low-density amorphous InGaZnO4 (5.53 g/cm³), O atom (bonded to 2 In and 2 Zn at 1.89 to 2.38 Å), defect-free, quenched sample 1 by HSE06 on r²SCAN geometries (remark: such values missed their lab check; a learned potential made the glass; the sign means little, as η is near 1) -> quadrupole coupling C_Q of ¹⁷O -2.25 MHz